Calculated properties

gaseous MoCl2(PMe3)2, name: dichlorobis(trimethylphosphine)molybdenum by G0W0@ωB97X-D3(BJ)//ωB97X-D3(BJ) (remark: not checked against measurements; a ground state's spin is unsure) → IE of occupied level 13, numbered from the top with degenerate levels merged 10.9 eV, IE of occupied level 14, numbered from the top with degenerate levels merged 11.5 eV, IE of occupied level 15, numbered from the top with degenerate levels merged 11.8 eV, IE of occupied level 16, numbered from the top with degenerate levels merged 12.2 eV, IE of occupied level 17, numbered from the top with degenerate levels merged 14.0 eV, IE of occupied level 18, numbered from the top with degenerate levels merged 14.5 eV
4H-silicon carbide (P63mc), germanium–aluminum complex (Ge_Si–Al_Si), hh configuration (hexagonal Si site + hexagonal Si site), total magnetic moment 1 μB for q = 0 and 0 μB for q = -1 by HSE06 (remark: the pair isn't bound at some charges; such values missed their lab check) → ħω_eff, charge state q = 0, along the 0/-1 configuration coordinate 49 meV, relaxation energy in charge state -1, from the equilibrium geometry of charge state 0 0.20 eV, Huang–Rhys factor on the q = -1 potential energy surface, starting from the q = 0 structure 2.4, ħω_eff, charge state q = -1, along the 0/-1 configuration coordinate 64 meV, emission linewidth at 0 K for electron capture by the 0 charge state 0.33 eV